Calculated properties

Calculations on ordered In0.5Al0.5N in R-3m with DFT (LDA) yield a hole eff. mass (directional harmonic avg.) of 0.669 mₑ.

Calculations on calcite (calcium carbonate) (pressurized to 10 GPa) with DFT-PBE yield a hole eff. mass (directional harmonic avg.) of 2.355 mₑ.

Calculations on MgZnO2 in P-4m2 with DFT-r2SCAN yield a hole eff. mass (directional harmonic avg.) of 0.921 mₑ.

Calculations on cubic zinc sulphide (-1.5% [001] uniaxial strain) with TASK yield a hole eff. mass (directional harmonic avg.) of 0.506 mₑ. As measured, unstrained ZnS (zincblende, F-43m) has a hole mass of 0.59 m_e (300 K).

With DFT-PBEsol, we obtain for Rb4BrF3 in Pm-3m (remark: doubtful) a hole eff. mass (directional harmonic avg.) of 1.399 mₑ.

With DFT-PBEsol, we obtain for zinc-blende beryllium selenide in F-43m a hole eff. mass (directional harmonic avg.) of 0.351 mₑ, a shear modulus (VRH average) of 53.61 GPa, a VRH-averaged elastic modulus E of 131.3 GPa, a c11 of 130.7 GPa and a c12 of 53.67 GPa.

Calculations on Li2SiN2 in I4/mmm (lattice parameters set to Li2CN2 values) with DFT-r2SCAN yield a hole eff. mass (directional harmonic avg.) of 1.368 mₑ.

Calculations on ordered InP0.75As0.25 in I-42m with DFT-PBEsol yield a hole eff. mass (directional harmonic avg.) of 0.069 mₑ, a shear modulus (VRH average) of 30.81 GPa, a VRH-averaged elastic modulus E of 79.59 GPa, a c11 of 90.21 GPa and a c12 of 50.31 GPa.

Calculations on the yttrium scandium indium nitride Y2ScInN4 in R-3m with DFT-PBEsol yield a hole eff. mass (directional harmonic avg.) of 0.542 mₑ, a shear modulus (VRH average) of 108.6 GPa, a VRH-averaged elastic modulus E of 271.5 GPa, a c11 of 347.5 GPa and a c12 of 106.4 GPa.

Calculations on the hafnium platinum silicide HfPtSi in F-43m (+2.4% equibiaxial strain in (001)) with AM05+SOC yield a hole eff. mass (directional harmonic avg.) of 0.384 mₑ, a strain energy per atom of 14.86 meV atom⁻¹ and an average in-plane normal stress (+ tensile, − compressive) of 5.434 GPa.

With DFT-PBEsol, we obtain for cubic BAs in F-43m (+3% biaxial strain in the (001) plane, other dimensions held) a hole eff. mass (directional harmonic avg.) of 0.216 mₑ, a strain energy per atom of 24.10 meV atom⁻¹ and an average in-plane normal stress (+ tensile, − compressive) of 9.257 GPa.

With DFT-PBEsol, we obtain for magnesium aluminate spinel (uniaxial strain ∥ [001]: -3%, transverse dimensions constant) (remark: doubtful) a hole eff. mass (directional harmonic avg.) of 2.580 mₑ.